| compound | system | theory | remark | reaction enthalpy at 298 K [kJ/mol] |
|---|---|---|---|---|
| homogeneous gas-phase protolytic reaction between Rh(NH2)Cl2 and NH3 producing Rh(NH2)2Cl and HCl | - | CCSD(T)//ωB97X-D3(BJ) | the same calculation in ωB97M-V missed its lab check on transition metals' reaction enthalpies; a large T1 diagnostic | 2.4 |
| gas-phase reaction HfCp2Cl2 + Si(NH2)4 → Hf(NH2)CpCl2 + Si(NH2)3(cyclo[CHCHCHCHCH]) | second reactant: a molecular model of an amino group; surface modeled: silicon nitride | r2SCAN-D4//ωB97X-D3(BJ) | not checked against measurements | 107.1 |